DFT results

crystal, space group, case, method, remark, result, lab value
Ta₈Hg, I4/mmm, uniaxial strain ε = +1.6% along [110], DFT-r2SCAN, -, average Poisson strain -0.513 %, -
Co₅Ga₆, Immm, uniaxial strain ε = -1% along [100], PET-OMat-S (machine-learned potential), -, E_strained − E_unstrained 0.791 meV atom⁻¹; uniaxial stress σ (positive in tension) -1.992 GPa, -
Nb₅CoRu₅Pt, Imm2, -, DFT-PBEsol, -, volume 15 Å^3/atom, -
Ga₂Al₄Sb₃As₃, P3m1, -, DFT-HSE06, -, calculated smallest direct gap 0.945 eV, -
MoRh₂Al₃, P4/mmm, -, DFT-PBEsol, -, enthalpy of formation -0.7 eV atom⁻¹, -
In₇GaSe₅S₃, P3m1, 3 GPa, HSE06+D3, -, lattice parameter a 3.853 angstrom; cell length c 32.01 angstrom; mass density 5.506 g/cm^3; average nearest-neighbor distance ⟨dNN⟩ 2.544 angstrom; minimum first-shell distance around Se 2.588 angstrom; largest Se–ligand distance in the first coordination shell 2.590 angstrom, -
Fe2TeSeS2, Pm, +1% biaxial strain in the (100) plane, DFT-HSE06, doubtful, calculated Eg 0.5 eV, -
MnRh₂SeO₈, P2/m, in the MnRh₂TeO₈ lattice, DFT-HSE06, -, calculated Eg 0.0 eV, -
wurtzite aluminium arsenide, -, uniaxial strain ε = +1% along [0001], GW (G₀W₀@PBE), -, calculated smallest direct gap 2.517 eV, "unstrained AlAs (zincblende, F-43m): smallest direct gap = 3.14 eV (300 K, transmission)"
HfFeBC, P4/nmm, +3% biaxial strain in the (001) plane, r2SCAN+SOC, not the ground state, electronic density of states near the Fermi level (within about 0.2 eV) 0.306 states/eV per atom; maximum spin magnetic moment on a single atom 1.651 Bohr magnetons; maximum on-site orbital magnetic moment (absolute value) 0.039 Bohr magnetons, -
CoAgCuAl, Pmmm, -, PBEsol+SOC, -, electronic density of states near the Fermi level (within about 0.2 eV) 0.530 states/eV per atom, -
Ag2MnSiSe4, I-4, -, mBEEF, doubtful, hole effective mass (harmonic mean over directions) 1.400 m0, -
Zr₃TiC₂In₂, P3m1, -, DFT-r2SCAN, -, "elastic stiffness c33 237.6 GPa; elastic stiffness c44 81.76 GPa; ν (Hill average) 0.208; longitudinal acoustic velocity (polycrystalline average) 6.069 km/s; speed of sound (shear waves, polycrystal) 3.683 km/s; Debye characteristic temperature from elastic data 466.0 K", -
Na₂La₂SbCl₅, I4/mmm, 0.5 GPa, revPBE0, -, calculated Eg 1.1 eV, -
Lu₃PbC, Pm-3m, -, DFT-PBEsol, -, calculated Eg 0.0 eV, -
ordered Hf₀.₅Zr₀.₅O₂, P-4m2, -, DFT-r2SCAN, -, volume 11 Å^3/atom, -